Computed values

With r2SCAN+rVV10, we obtain for polar orthorhombic (Pca21) ZrO2 with Mg on 9.38% of the cation sites and compensating vacancies on 4.69% of the O sites (stress-free, one quasi-random Zr29Mg3O61 cell, single domain, axis 1 the long one and 3 along the polarization as counted from fluorite) (remark: a more distorted form of the stress-free polar phase is lower) a clamped-ion elastic constant C33 of 422 GPa.
With r2SCAN+rVV10, we obtain for polar Pca2₁ ZrO<sub>2</sub> containing Al on 6.25% of cation sites together with compensating O-site vacancies on 1.56% of O sites ((001) film at -3% biaxial strain, one quasi-random Zr30Al2O63 cell, single domain, axis 1 the long one and 3 along the polarization as counted from fluorite) a clamped-ion elastic constant C33 of 467 GPa.
With r2SCAN+rVV10, we obtain for polar orthorhombic (Pca21) ZrO2 with Er on 6.25% of the cation sites and compensating vacancies on 1.56% of the O sites ((001) film at -2% biaxial strain, one quasi-random Zr30Er2O63 cell, single domain, axis 1 the long one and 3 along the polarization as counted from fluorite) a clamped-ion elastic constant C33 of 436 GPa.
With r2SCAN+rVV10, we obtain for titanium-doped HfO<sub>2</sub> in the polar Pca2_1 phase, Ti on 18.8% of cation sites (stress-free, one quasi-random Hf26Ti6O64 cell, single domain, axis 1 the long one and 3 along the polarization as counted from fluorite) a clamped-ion elastic constant C33 of 456 GPa.
With r2SCAN+rVV10, we obtain for Sc,V-codoped polar orthorhombic ZrO<sub>2</sub> (Pca2₁) with 9.38% Sc and 9.38% V on the cation sites (stress-free, one quasi-random Zr26Sc3V3O64 cell, single domain, axis 1 the long one and 3 along the polarization as counted from fluorite) a clamped-ion elastic constant C33 of 428 GPa.
Calculations on orthorhombic Pca2_1 ZrO<sub>2</sub> with Y and Ge on 6.25% and 3.12% of the cation sites and compensating V_O on 1.56% of the O sites (stress-free, one quasi-random Zr29Y2GeO63 cell, single domain, axis 1 the long one and 3 along the polarization as counted from fluorite) with r2SCAN+rVV10 yield a clamped-ion elastic constant C33 of 426 GPa.
Calculations on boron-doped wurtzite AlN (16.7% of cation sites) ((0001) film at -1% biaxial strain, one quasi-random Al40B8N48 cell, single domain) with r2SCAN+rVV10 yield a clamped-ion elastic constant C33 of 536 GPa.
With r2SCAN+rVV10, we obtain for polar Pca2₁ HfO<sub>2</sub> containing Y on 6.25% of cation sites together with compensating O-site vacancies on 1.56% of O sites ((111) film at +3% biaxial strain, one quasi-random Hf30Y2O63 cell, single domain, axis 1 the long one and 3 along the polarization as counted from fluorite) a clamped-ion elastic constant C33 of 423 GPa.
With r2SCAN+rVV10, we obtain for yttrium-doped wurtzite Al<sub>0.67</sub>Sc<sub>0.33</sub>N (8.33% of cation sites) ((0001) film at +3% biaxial strain, one quasi-random Al28Sc16Y4N48 cell, single domain) a clamped-ion elastic constant C33 of 320 GPa.